DFT results

Formula  System  Theory  Remark  Result
amorphous Al₂O₃ with a surface OH density of 7.2 nm⁻²  Br atom (bonded to Si; Br-Si 2.21 Å; one of 2 alike) of intact adsorbed SiBr4, surface concentration Γ = 0.90 nm⁻²  HSE06 ΔSCF on r2SCAN+rVV10 geometries  its lab check passed, but had no case like this; one small patch, and a learned potential made the glass; the surface is metastable, as it has a lower form; at best metastable, as a reacted form is lower  Br 3d5/2 core-level binding energy (CLBE, from the surface's pre-adsorption vacuum level, aligned to one measured peak) 74.62 eV
the gas-phase ion-pair formation e⁻ + ZnEtPh → ZnEt⁺ + Ph⁻ + e⁻  -  r2SCAN-D4//ωB97X-D3(BJ)  not checked against measurements  0 K thermochemical threshold energy 9.46 eV